DFT results

InGaAl2N4 (space group P3m1, trigonal) by PBE (remark: without LO-TO splitting) → highest phonon wavenumber at q = 0 (without LO–TO splitting) 766 cm⁻¹
BaCaCd2O4 (space group P4/mmm, tetragonal) by MACE-MPA-0 (machine-learned potential) (remark: without LO-TO splitting) → highest phonon wavenumber at q = 0 (without LO–TO splitting) 510 cm⁻¹